saddle point of the gas-phase HfCl$_{4}$ + Si(NH$_{2}$)$_{4}$ → Hf(NH$_{2}$)Cl$_{3}$ + SiCl(NH$_{2}$)$_{3}$ reaction, singlet path; second reactant: a molecular model of an amino group; surface modeled: silicon nitride | ωB97X-D3(BJ) (remark: another of the model's groups binds in the highest saddle, which may lie too low) | interatomic distance R(Hf-Cl) of the cleaving bond: 3.50 Å | breaking-bond Hf-Cl MBO: 0.11 | interatomic distance R(Si-N) of the cleaving bond: 1.81 Å | breaking-bond Si-N MBO: 0.92 | Hf···N separation in the nascent bond: 2.27 Å | MBO of the forming Hf–N bond: 0.59
transition state of the gas-phase reaction HfCpCl3 + Si(OCH3)(OSiH3)3 → Hf(CH3O)CpCl2 + SiCl(OSiH3)3, singlet path; second reactant: a molecular model of a methoxy group; surface modeled: silica | ωB97X-D3(BJ) (remark: another of the model's groups binds in the highest saddle, which may lie too low) | interatomic distance R(Hf-Cl) of the cleaving bond: 2.71 Å | breaking-bond Hf-Cl MBO: 0.46 | interatomic distance R(Si-O) of the cleaving bond: 1.74 Å | breaking-bond Si-O MBO: 0.83 | Hf···O separation in the nascent bond: 2.21 Å | MBO of the forming Hf–O bond: 0.44
initial adduct of HfCl$_{4}$ with Si(NH$_{2}$)(OSiH$_{3}$)$_{3}$ in their gas-phase reaction to form Hf(NHSi(OSiH$_{3}$)$_{3}$)Cl$_{3}$ and HCl, singlet; second reactant: a molecular model of an amino group on oxide; surface modeled: silicon oxynitride | ωB97X-D3(BJ) | hafnium–chlorine distance for the bond that the reaction cleaves: 2.42 Å | Mayer bond order for the hafnium–chlorine bond that undergoes cleavage in the reaction: 0.94 | hydrogen–nitrogen distance for the bond that the reaction cleaves: 1.01 Å | Mayer bond order for the hydrogen–nitrogen bond that undergoes cleavage in the reaction: 0.90 | r_Hf–N (bond formed during the reaction): 2.37 Å | Mayer bond order for the hafnium–nitrogen bond established in the course of the reaction: 0.45
gas-phase insertion reaction of SiF$_{2}$ with HfCl$_{4}$ giving Hf(SiClF$_{2}$)Cl$_{3}$ | ωB97X-D3(BJ) (remark: the bond is only partly broken in the product) | Hf–Cl distance in the product (broken bond): 2.69 Å | MBO of the broken Hf–Cl bond in the product: 0.42 | Hf-Si distance in the product (new bond): 2.65 Å | Hf-Si Mayer BO (bond formed, product): 0.84 | Si-Cl distance in the product (new bond): 2.19 Å | Si-Cl Mayer BO (bond formed, product): 0.86
transition state of the gas-phase reaction HfCpCl3 + Si(NH2)4 → Hf(NH2)CpCl2 + SiCl(NH2)3, singlet path; second reactant: a molecular model of an amino group; surface modeled: silicon nitride | ωB97X-D3(BJ) (remark: another of the model's groups binds in the highest saddle, which may lie too low) | interatomic distance R(Hf-Cl) of the cleaving bond: 3.72 Å | breaking-bond Hf-Cl MBO: 0.18 | interatomic distance R(Si-N) of the cleaving bond: 1.78 Å | breaking-bond Si-N MBO: 0.96 | Hf···N separation in the nascent bond: 2.31 Å | MBO of the forming Hf–N bond: 0.56
transition state (TS) for gas-phase formation of Hf(OSi(OSiH$_{3}$)$_{3}$)Cl$_{3}$ and CH$_{3}$Cl from HfCl$_{4}$ and Si(OCH$_{3}$)(OSiH$_{3}$)$_{3}$, singlet path; second reactant: a molecular model of a methoxy group; surface modeled: silica | ωB97X-D3(BJ) (remark: another of the model's groups binds in the highest saddle, which may lie too low) | interatomic distance R(Hf-Cl) of the cleaving bond: 2.55 Å | breaking-bond Hf-Cl MBO: 0.61 | interatomic distance R(C-O) of the cleaving bond: 2.21 Å | breaking-bond C-O MBO: 0.23 | Hf···O separation in the nascent bond: 2.10 Å | MBO of the forming Hf–O bond: 0.62
gaseous HfCl(NH3)⁻, triplet, anion of: amminechlorohafnium | ωB97X-D3(BJ) (remark: a ground state's spin is unsure; more diffuse functions might bind the anion more) | internuclear separation R(Hf–Cl): 2.383 Å | internuclear separation R(Hf–N): 2.306 Å | bond angle ∠(Cl–Hf–N): 178 deg
the gas-phase reaction HfCp2Cl2 + cyclo[OSiH2OSiH2OSiH2] → Hf(OSiH2OSiH2OSiH2Cl)Cp2Cl, second reactant: a molecular model of a siloxane ring of three Si; surface modeled: silica | ωB97X-D3(BJ) | Hf–Cl distance in the product (broken bond): 4.34 Å | MBO of the broken Hf–Cl bond in the product: 0.00 | Hf-O distance in the product (new bond): 1.97 Å | Hf-O Mayer BO (bond formed, product): 0.95 | Si-Cl distance in the product (new bond): 2.06 Å | Si-Cl Mayer BO (bond formed, product): 1.09
transition state of the gas-phase reaction HfCp2Cl2 + SiH3NHSiH3 → Hf(N(SiH3)2)Cp2Cl + HCl, singlet path; second reactant: a molecular model of an imide bridge; surface modeled: silicon nitride | ωB97X-D3(BJ) | interatomic distance R(Hf-Cl) of the cleaving bond: 3.88 Å | breaking-bond Hf-Cl MBO: 0.16 | interatomic distance R(H-N) of the cleaving bond: 1.38 Å | breaking-bond H-N MBO: 0.26 | Hf···N separation in the nascent bond: 2.19 Å | MBO of the forming Hf–N bond: 0.68
gaseous HfCl4⁻, doublet, anion of: hafnium tetrachloride | ωB97X-D3(BJ) | central atom–ligand distance d(Hf–Cl): 2.415 Å | minimum Cl-Hf-Cl angle: 96 deg | largest chlorine–hafnium–chlorine bond angle: 142 deg
gas-phase reaction HfCp2Cl2 + SiH3OSiOSiH3 → Hf(SiCl(OSiH3)2)Cp2Cl, second reactant: a molecular model of a twofold Si, which is a silylene; surface modeled: silica | ωB97X-D3(BJ) | Hf–Cl distance in the product (broken bond): 3.98 Å | MBO of the broken Hf–Cl bond in the product: 0.04 | Hf-Si distance in the product (new bond): 2.66 Å | Hf-Si Mayer BO (bond formed, product): 0.83 | Si-Cl distance in the product (new bond): 2.10 Å | Si-Cl Mayer BO (bond formed, product): 1.05
gaseous HfCl3(OiPr) | PBE0-D3(BJ) | central-atom-to-ligand Hf-Cl distance: 2.328 Å | central-atom-to-ligand Hf-O distance: 1.857 Å | IAO atomic charge at the Hf centre: 1.32 e | q$_{Bader}$(Hf), central atom: 2.49 e